Computed values

HSE06 fit to orders gives In3WO6 (No. 148) (transition: Néel) (remark: above the gap, and may be far too high) a magnon bandwidth by the fit to orders in HSE06 of 193 meV.